First-principles data

compound	space group	functional	remark	E_mix (ref. Au₂AgZn₄ and Cu₂AgZn₄, both R3̄m) [meV/atom]
Ag₂Au₃CuZn₈	Pm	SG4	doubtful: it includes the strain energy of another functional's geometry	11.68